DFT results

r2SCAN+rVV10 predicts that α-In₂Se₃-like monolayer Ga₂Se₃ (at +4% biaxial strain, uniform polarization reversal at fixed lattice, starting with the fourfold metal below and sixfold above, s is the path length over all atoms) (remark: not checked against measurements) has an electrostatic potential step at s = 0.29 Å (vacuum above minus below) of -1.12 V, an electrostatic potential step at s = 0.58 Å (vacuum above minus below) of -1.00 V, an electrostatic potential step at s = 0.78 Å (vacuum above minus below) of -0.90 V, an electrostatic potential step at s = 1.12 Å (vacuum above minus below) of -0.67 V, an electrostatic potential step at s = 1.45 Å (vacuum above minus below) of -0.48 V and an electrostatic potential step at s = 1.79 Å (vacuum above minus below) of -0.32 V.
r2SCAN+rVV10 gives α-In₂Se₃-like monolayer In₂S₃ (at -4% biaxial strain, uniform polarization reversal at fixed lattice, starting with the fourfold metal below and sixfold above, s is the path length over all atoms) (remark: not checked against measurements) an electrostatic potential step at s = 0.29 Å (vacuum above minus below) of -1.66 V, an electrostatic potential step at s = 0.66 Å (vacuum above minus below) of -1.56 V, an electrostatic potential step at s = 0.89 Å (vacuum above minus below) of -1.45 V, an electrostatic potential step at s = 1.19 Å (vacuum above minus below) of -1.23 V, an electrostatic potential step at s = 1.49 Å (vacuum above minus below) of -0.94 V and an electrostatic potential step at s = 1.8 Å (vacuum above minus below) of -0.59 V.